Simulation summary

polar o-phase (Pca21) ZrO$_2$ (101) film with 12 layers of metal ions and vacuum on both sides, spontaneous polarization along c, positive termination gains 1 F⁻ and negative termination has 1 O swapped for F, both per 37 Å²
functional: PBEsol on r2SCAN+rVV10 geometries
remark: not checked against measurements; rough, as the bare film leaves this phase
energy of reaction of HF with the clean slab to give surface charges and H$_2$O, per charge pair (negative if downhill): -2.753 eV

TiO$_2$ in P4$_2$/mnm, (111) surface plane, rutile-structure slab of 15.3 Å, stepped cleavage in a 5.46 × 10.69 Å, 102° cell, O atom at a depth of 0.25 Å from the outermost atom
functional: r2SCAN
remark: may depend on the slab's thickness; the clean faces are a reconstruction, which may need heat to form
partial charge from Bader analysis: -1.08 e
shortest O-Ti interatomic distance: 1.761 Å

wurtzite-phase Al$_{0.67}$Sc$_{0.33}$N(0001) layer between two molybdenum (110) contacts held at the same potential, 8 cation planes thick, ordered alloy with zigzag chains of the rarer cation, bcc Mo strained to fit the film, single domain, with Ga in place of all the outermost cations at its top interface, polarized away from the top interface
functional: RPBE on r2SCAN+rVV10 geometries
remark: not checked against measurements; an interface reacted
out-of-plane electric field E$_{film}$ (negative if opposed to the polarization P): 4.6 MV/cm

solid Mg(C12H27N2Si)2 (C12H27N2Si has SMILES CC(C)(C)[N-][Si](C)(C)CN1CCCCC1), molecular solid, P21/c, 4 f.u. per primitive cell
functional: rev-vdW-DF2
density ρ: 1.129 g cm⁻³
unique-axis cell parameter: 17.626 Å

SiGe (F-43m) at 6.25% V occupancy of the Ge site (1.5×10²¹ V atoms per cm³), neutral dopants arranged periodically in an ordered alloy, fixed undoped r2SCAN cell, without spin-orbit interaction
functional: r2SCAN
remark: the same calculation in HSE06 missed its lab check
optical effective mass of the undoped host at the same hole concentration in the rigid-band approximation: 0.347 m_0
unscreened Drude plasma frequency of the pure host with equivalent rigid-band hole doping: 2.41 eV

polar orthorhombic Pca21 phase of ZrO$_2$ in which aluminum replaces 6.25% of the cations, filling consecutive cation planes normal to c one at a time, and 1.56% of the oxygen atoms are removed for charge balance, unstressed, Zr$_{30}$Al$_2$O$_{63}$ simulation cell, polarization switching of 32 f.u. along the lowest unconstrained path identified
functional: PBEsol
remark: not checked against measurements
polarization reversal barrier: 30.1 meV per formula unit

InGaZnO$_4$ (amorphous, low density, 5.53 g/cm³), Zn atom (bonded to 4 O; 3.26 Å from the defect) at an O vacancy (charge +2; the missing O was bonded to 1 In, 1 Ga and 2 Zn; nearest metals Zn at 1.5 Å, Ga at 2.3 Å, In at 2.4 Å, Ga at 3.2 Å and Zn at 3.3 Å)
functional: HSE06 on r2SCAN geometries
remark: such values missed their lab check; a learned potential made the glass; the sign means little, as η is near 1
zinc-67 quadrupolar coupling C_Q: 17.3 MHz

WOCl$_3$F + HF → WOCl$_2$F$_2$ + HCl (gas-phase protonolysis)
functional: ωB97X-D3(BJ)
reaction entropy change ΔS at 298 K and a pressure of 1 bar: -3.5 J/(mol K)
ΔZPE_rxn: -3.9 kJ mol⁻¹

α-In$_2$Se$_3$-type monolayer of AlInS$_2$Se with S-Al-Se-In-S stacking from the bottom, AbBaC-stacked and polar, strained to the lattice of the polar form, which has its tetrahedral metal below
functional: r2SCAN+rVV10
remark: not checked against measurements
energy relative to the polar phase: -12.44 meV per 5-atom cell

Ni diffusion along the coincidence interface between Rh (111) and the Al-terminated (0001) face of α-Al$_2$O$_3$, near-coincidence 3:1 cell, rotated through 30°, Al$_2$O$_3$ layer under -2.2% and -2.2% in-plane strain
functional: r2SCAN
remark: this method missed its lab check; an idealized interface; the cell's two interfaces act on each other across the thin layer
segregation energy, E$_{seg}$, with respect to the most stable bulk site in Rh (negative for attraction): -0.26 eV

Ge–Ge bond scission by OH⁻ in water for the germanium model cluster Ge(GeH$_3$)$_2$F–GeH$_3$, 3 additional explicit water molecules, 1 M etchant, associative mechanism
functional: r2SCAN-D4/SMD//B3LYP-D4
remark: this method missed its lab check
Gibbs free energy of the reactant complex relative to the separated reactants at 25 °C: 22.9 kJ mol⁻¹
Gibbs free energy at 25 °C of adduct intermediate Int1 referenced to the infinitely separated reactants: -5.2 kJ mol⁻¹
Gibbs free energy of the second intermediate (bond cleaved, new group on the central atom) relative to the separated reactants at 25 °C: 61.2 kJ mol⁻¹
ΔG(TS3, H transfer) vs. separated reactants at 25 °C: 68.8 kJ mol⁻¹
free energy of the product complex with respect to the isolated reactants at 25 °C: 6.9 kJ mol⁻¹

amorphous SiO2 with 4.1 OH per nm², reaction O-H* + O-Cu(dmap)* → (O)2Cu* + Hdmap (later ligand exchange; following O-H* + Cu(dmap)2 → O-Cu(dmap)* + Hdmap; the grafted Cu is bonded to one O of the surface; dmap = 1-dimethylamino-2-propoxo), 1.45 nm² cell
functional: RPBE//r2SCAN+rVV10
remark: not checked against measurements; may be largely strain; one patch of a glass that a learned potential made
ΔE$_{rxn}$ (separated products): 1.44 eV
reaction energy ΔE before by-product desorption, products adsorbed: 0.24 eV
ΔE$_{des}$ of the gaseous product: 1.20 eV

wurtzite GaN in P63mc, As on N's site next to interstitial F, charge 0, spin 1/2, about Cs symmetry, nucleus: As with 1 F at 2.15 Å and 4 Ga at 2.30 to 2.40 Å, part of the defect and with the most spin
functional: PBEsol on HSE06 geometries
remark: this charge is never the stable one; the isotropic part lacks core polarization; in a test radical the isotropic part was over 25% off the all-electron value
⁷⁵As isotropic hyperfine coupling constant a$_{iso}$: 92.3 MHz
axial hyperfine interaction parameter b for ⁷⁵As (where A∥ = a + 2b): 148 MHz

vitreous GeO$_2$, reaction Ge-O + NH3 → Ge-NH2 + H-O of one molecule with one Ge-O bond, in the product, at one 1.76 Å Ge–O bond picked for a low product, with the attacked Ge bonded to 4 O, and the leaving O to 2 Ge at 142° to the bond
functional: r2SCAN+rVV10
remark: a learned potential made the glass
distance between the attacked Ge and the leaving O: 3.54 Å
r(Ge_attacked–N_molecule): 1.81 Å
d(N_molecule–H_transferred): 1.64 Å
interatomic distance between the departing O and the migrating H: 1.01 Å

the aqueous cleavage of the Cd-Te bond of Cd(OH)(H2O)2-TeH (a cluster model of CdTe) by HBr, 3 further explicit waters, etchant at 1 mol/L, its parts already together, a path on which the metal first binds the new group
functional: B3LYP-D4/C-PCM
remark: this method missed its lab check; the metal has fewer neighbors than in many solids, so may react far more easily than its film; the metal may hold too few waters; ωB97M-V's barriers on metals are below measured ones
Gibbs free energy increase at 25 °C between the two points that define the ωB97M-V barrier: 63.1 kJ mol⁻¹

the aqueous oxidation of the Si-Si bond of SiF-Si at a corner of a ten-atom cage cut from silicon and capped with H, as on a (111) face (a cluster model of silicon) by H2O2 with HCl, 3 further explicit waters, etchant at 1 mol/L, its parts already together, multistep oxidation
functional: ωB97M-V/SMD//B3LYP-D4
remark: this method missed its lab check
ΔE‡_elec(gas) contribution to ΔG‡ (25 °C): 54.4 kJ mol⁻¹
ΔΔG‡_solv (continuum model, 25 °C): -7.4 kJ mol⁻¹
ΔZPE term of the free-energy barrier ΔG‡ at 25 °C: -3.3 kJ mol⁻¹
ΔH$_{therm}$ contribution to ΔG‡(25 °C): 0.2 kJ mol⁻¹
entropic component of the activation free energy (−TΔS, 25 °C): 56.1 kJ mol⁻¹

hydroxylated α-Al$_2$O$_3$(0001) slab bearing 15.3 bridging OH per square nanometer of surface, band of the antisymmetric deformation of CH3 bonded to C (mixed with the scissor of CH2 bonded to C and Ru; C-C stretch of C bonded to three C and Ru; 6 modes per cell) at the reacting site after the step Ru(dmbd)(CO)3 → Ru(dmbd)(CO)2* + CO (dmbd = 2,3-dimethylbutadiene), cell covering 1.4 square nanometres
functional: PBEsol
remark: such values missed their lab check in r2SCAN+rVV10; the product may have lower forms
mean harmonic wavenumber weighted by IR intensity: 1447 1/cm

reaction Al(CH3)(Cp)* → Al(CH3)* + (Cp)* on Al/Ru-terminated RuAl(110)
functional: RPBE//rev-vdW-DF2
remark: this method puts whole depositions too far uphill; an adsorbate's ring lies on the surface, and has nearly left its metal
ΔE$_{rxn}$ (species adsorbed separately): -0.51 eV

GaF3(01-12) at its sixfold site, reaction Ga* + 3 F* + 2 Sn(acac)2(g) → Ga vacancy + GaF(acac)2(g) + 2 SnF(acac)(g) at a top Ga atom (originally bonded to 6 F), 2.01 nm² cell
functional: r2SCAN+rVV10
remark: this method missed its lab check on which materials etch
overall reaction energy per removed atom: 3.08 eV

product complex of the gas-phase protolysis Ru(dmpd)2 + CH3OH → Ru(CH3O)(dmpd) + Hdmpd, singlet; Hdmpd: 2,4-dimethyl-1,3-pentadiene, dmpd: 2,4-dimethylpentadienyl
functional: r2SCAN-D4//ωB97X-D3(BJ)
remark: not checked against measurements
relative enthalpy ΔH at 298 K (isolated reactants taken as zero): 24.8 kJ mol⁻¹

vacant O site near the interface of (001)-oriented monoclinic HfO$_2$ on amorphous SiO$_2$, 0.7 Å from interface 1 in m-HfO$_2$
functional: TASK
remark: one site in one model; a metastable level in HSE06; the defect moves or rebonds away from this site; the same calculation in HSE06 missed its lab check
+2/+1 transition energy with respect to the valence-band top of monoclinic HfO$_2$: 4.57 eV

amorphous Ga-Zn oxide (Ga:Zn = 1:5), Zn atom (bonded to 4 O; to 5 O without the defect; 2.40 Å from the defect) at an O vacancy (charge 0; the missing O was bonded to 5 Zn; nearest metals Zn at 1.9 Å, Zn at 2.0 Å, Zn at 2.1 Å, Zn at 2.4 Å and Zn at 2.6 Å)
functional: LAK on r2SCAN geometries
remark: such values missed their lab check; a learned potential made the glass
zinc-67 quadrupolar coupling C_Q: -17.4 MHz

the aqueous equilibrium [Mn(H2O)6]³⁺ + SO4²⁻ ⇌ [Mn(SO4)(H2O)5]⁺ + H2O, ligand, in any protonation state: sulfate
functional: r2SCAN-D4/SMD//B3LYP-D4 with 12 explicit outer waters
remark: the same calculation in ωB97M-V/SMD missed its lab check; the method's mean absolute error on like measurements is 2.9 log units
common logarithm of the equilibrium binding constant at 25 °C: 10.1

amorphous-phase Ga$_2$O$_3$, Ga atom (with a share of the trapped electrons; neighbours O at 1.92, 1.95 and 1.97 Å; H at 1.95 Å; nearest metal Ga at 2.48 Å; 1.46 Å from the defect) at an O vacancy holding one H (charge -1; as H on metal; the missing O was bonded to 3 Ga; nearest metals Ga at 1.5 Å, Ga at 1.8 Å, Ga at 2.2 Å, Ga at 3.3 Å and Ga at 3.4 Å)
functional: r2SCAN
remark: such values missed their lab check; a learned potential made the glass; metals trap two of the electrons
⁷¹Ga C_Q: -23.2 MHz
η (EFG): 0.47